DFT results

Task: estimate the DFT (PBEsol) result for wurtzite-type ZnO with lithium substituted on 16.7% and indium on 16.7% of the cation sites (zero stress, single Zn32Li8In8O48 SQS, homogeneous polarization switching via the nonpolar h-BN-like phase) (remark: not checked against measurements).
Answer: switching barrier 56.4 meV per formula unit, energy of the reversed state relative to the start, with the dopants left in place -0.4 meV per formula unit and spontaneous polarization (half the charge switched along c) 77.9 μC/cm²

Q: What does HSE06 on r2SCAN+rVV10 geometries give for polar orthorhombic (Pca21) ZrO2 with Sc on 9.38% of the cation sites and V on 9.38% of the cation sites (zero stress, single Zr26Sc3V3O64 SQS, homogeneous polarization switching via the tetragonal phase) (remark: not checked against measurements)?
A: The switching barrier is 25.1 meV per formula unit.

Q: What does DFT (LDA) give for polar orthorhombic (Pca21) ZrO2 with Y on 12.5% of the cation sites and W on 6.25% of the cation sites (zero external stress, single Zr26Y4W2O64 SQS cell, concerted ferroelectric switching by O migration across the cation layers via Pbcm) (remark: not checked against measurements)?
A: The switching barrier is 144.6 meV per formula unit, the energy of the reversed state relative to the start, with the dopants left in place is 1.3 meV per formula unit and the spontaneous polarization (half the charge switched along c) is 68.8 μC/cm².